Simulation summary

Crystal, Symmetry, Theory, Computed band gap [eV]
CCdZr3, "Cmcm, #63", DFT-r2SCAN, 0.00